Simulation summary

1. Cu6InSn (P-3m1, No. 164), 2 + 2 superlattice: SevenNet-0 (machine-learned potential) average volume per atom 14.4 Å3/atom
2. SrMgCoGa2 (P4/mmm, No. 123): HSE (remark: doubtful) magnetic moment 0.23 μ_B/atom
3. Ti2Ru3BiSb (R3m, No. 160), 2 + 2 superlattice: MVS hole effective mass mh* harmonically averaged over directions 0.585 m_e
4. MnFeCo2Si2 (P21/c), 2 + 2 superlattice: optPBE-vdW magnetic moment 0.92 μ_B/atom
5. Ca2CdZnSe2S2 (Pmm2, No. 25), 1 + 1 superlattice: SOGGA average volume per atom 27.4 Å3/atom
6. Zr3Ta3AlIr (R3, No. 146), 1 + 1 superlattice: vdW-DF-cx (remark: doubtful: it includes the strain energy of another functional's geometry) enthalpy of formation -0.30 eV atom⁻¹
7. VPd2 (Immm, No. 71): GGA-PBEsol N(E) within ~0.4 eV of EF 0.826 states/eV per atom
8. FePtCo2Mn4Pd4 (P1, No. 1), 2 + 2 superlattice: HSE (remark: not the ground state) N(E) within ~0.4 eV of EF 0.303 states/eV per atom, spin polarisation near the Fermi level -30.55 %, largest local magnetic moment (spin contribution) 4.216 μ_B